Simulation summary

tetragonal (P42/nmc) Hf0.25Zr0.75O2 with Ba on 6.25% of the cation sites and compensating vacancies on 3.12% of the O sites, stress-free, one quasi-random Zr23Hf7Ba2O62 cell / LDA (remark: not checked against measurements; the tetragonal cell is distorted, and is tetragonal only on average) / ε∞ (mean) 5.38
the La adatom on Si-terminated ThSi2-type LaSi2(001), ideal cut, lowest-energy termination / PBEsol (remark: not checked against measurements; this ideal face wouldn't be stable in equilibrium) / effective formation energy for the stoichiometric composition of the bulk at 300 °C, relative to that bulk 1.94 eV
the gas-phase dissociative electron attachment e⁻ + NiF(dmamp) → NiF + dmamp⁻, dmamp: 1-dimethylamino-2-methyl-2-propoxo / B2GP-PLYP-D3(BJ)//ωB97X-D3(BJ) (remark: not checked against measurements) / thermodynamic threshold energy at 0 K 2.38 eV
single Ir atom inserted into an amorphous SiN:H network with 20 at.% H, q = +3, ensemble mean over amorphous models, lowest-energy site in each / r²SCAN (remark: this method missed its lab check; the glass is a bond-switching model) / nearest-neighbour distance from Ir 1.59 angstrom
O(2×1)/Mo(110) with threefold-hollow adsorption at θ_O = 0.5, C atom (bonded to 2 H and 2 C; 1.9 Å above the adsorbate-free surface's top heavy atom) of intact adsorbed 3-hexyne, adsorbate coverage of 0.89 per nm² / PBEsol ΔSCF on r2SCAN+rVV10 geometries (remark: its lab check passed, but had no case like this; a bond of the surface opens) / C 1s XPS peak position on a Fermi-referenced binding-energy scale calibrated with one measured line 284.40 eV
SnO2 (P42/mnm) doped on the Sn site at an atomic ratio Si/(Si+Sn) of 4.17% (1.1×10²¹ cm⁻³), neutral dopants in a periodic supercell, undoped r2SCAN lattice parameters, without SOC / TASK on r2SCAN geometries (remark: not checked against measurements) / valence band edge shift due to doping (lowest split component) -0.271 eV / spectral weight of the lowest VBM-derived level 13 % / shift caused by doping in the second lowest of the levels split from the top of the valence band 0.172 eV / spectral weight of the second-lowest sublevel of the split valence band edge 83 %
electron-induced dipolar dissociation of gaseous CrO2Cl into Cl⁻ and CrO2⁺ / r2SCAN-D4//ωB97X-D3(BJ) (remark: not checked against measurements; the double hybrid and the other functionals disagree) / thermodynamic threshold energy at 0 K 10.01 eV
anatase titanium(IV) oxide (#141), O-site vacancy, defect charge of +2 / r²SCAN (remark: such values missed their lab check, which had only other elements) / Ti 2p ΔBE (initial state, defective minus perfect crystal, 2-atom average at 1.8 Å from the defect center) -0.41 eV / Ti 2p ΔBE (initial state, defective minus perfect crystal, 2-atom average at 3.4 Å from the defect center) -0.12 eV / defect-induced change in the 2p binding energy of one titanium atom 5.0 Å from the center of the defect (initial-state model, relative to the perfect crystal) 0.27 eV
the gas-phase dissociation V(OH)2 → V(OH) + OH / r2SCAN-D4//ωB97X-D3(BJ) (remark: not checked against measurements) / BDE at 0 K 5.05 eV
gas-phase dissociative electron attachment e⁻ + InMe(AsH3) → In(AsH3) + CH3⁻ / PBE0-D3(BJ)//ωB97X-D3(BJ) (remark: not checked against measurements) / thermodynamic threshold energy at 0 K 2.26 eV
bare W(110), Ga atom (in CH3Ga; bonded to C, and to 4 W of the surface) of reacted GaMe3 (split into CH3Ga (on W) and 2 × CH3 (on W)), coverage 0.88 per nm² / r2SCAN+rVV10 (remark: other products may be lower) / gallium–carbon bond length 1.96 angstrom / min. Ga-W bond length (to surface) 2.57 angstrom / d_max(Ga–W_surf) 3.06 angstrom / perpendicular height above the outermost heavy atom of the adsorbate-free substrate 2.0 angstrom
N + Zn system (two neutral atoms in free space), different orbitals for different spins, lowest state found / scalar-relativistic r2SCAN / number of unpaired electrons (nα − nβ) at r = 1.5 Å 1 / number of unpaired electrons (nα − nβ) at r = 1.6 Å 1 / number of unpaired electrons (nα − nβ) at r = 1.8 Å 3 / number of unpaired electrons (nα − nβ) at r = 2 Å 3
dissociative electron capture by gaseous C2H5Br to give CH3CHBr⁻ and atomic hydrogen, parent molecule: bromoethane / r2SCAN-D4//ωB97X-D3(BJ) (remark: not checked against measurements) / thermodynamic threshold energy at 0 K 3.39 eV
gadolinium-doped wurtzite GaN (16.7% of cation sites), single-domain (0001) epitaxial film, +2% biaxial strain, alloy modeled by one Ga40Gd8N48 SQS / r²SCAN (remark: not checked against measurements) / elastic constant C11 258 GPa / elastic constant C12 106 GPa / elastic constant C13 99 GPa / elastic constant C33 262 GPa / elastic constant C44 81 GPa
am-InGaZnO4, O atom (bonded to 1 In and 2 Ga; 3.90 Å from the defect) at an O vacancy holding two H (charge +2; as one H on metal and a hydroxyl; the missing O was bonded to 3 In and 1 Zn; nearest metals In at 2.0 Å, In at 2.3 Å, In at 2.4 Å, Zn at 2.4 Å and Zn at 3.0 Å) / HSE06 on r2SCAN geometries (remark: such values missed their lab check; a learned potential made the glass) / ¹⁷O quadrupolar coupling constant C_Q -3.46 MHz
gas-phase electron-impact dissociative ionization e + ScH2(OH) → ScH2⁺ + OH + 2e / B2GP-PLYP-D3(BJ)//ωB97X-D3(BJ) (remark: not checked against measurements; a ground state's spin is unsure) / thermodynamic threshold energy at 0 K 12.42 eV